Simulation summary

r2SCAN ΔSCF on r2SCAN+rVV10 geometries predicts that an N atom (bonded to H and 2 C) of intact adsorbed pyrrole on dehydrated amorphous SiO₂ surface exposing strained silicon atoms and bearing 1.4 free OH groups per square nanometer (adsorbed at an areal density of 0.69/nm²) (remark: not checked against measurements; one small patch, and a learned potential made the glass; the surface is metastable, as it has a lower form) has a core-level N 1s binding-energy shift (relative to N bonded to H and 2 C in gaseous pyrrole) of 1.02 eV, an initial-state part of the N 1s shift (relative to N bonded to H and 2 C in gaseous pyrrole) of 2.10 eV and a final-state (screening) part of the N 1s shift (relative to N bonded to H and 2 C in gaseous pyrrole) of -1.08 eV.